Calculated properties

At the r2SCAN+rVV10 shifted to the HSE06 gap level, C₂H₆AuO₂PS₂ in P1̄ shows a direct absorption onset at α = 1 μm⁻¹ of 3.27 eV, a calculated E_onset − Eg of 0.00 eV, a direct absorption onset at α = 10 μm⁻¹ of 3.27 eV, a 589 nm absorption coefficient due to k-conserving transitions of 0.00 per μm and a theoretical maximum power conversion efficiency of a 0.5 μm thick solar cell from direct absorption of 2.5 %.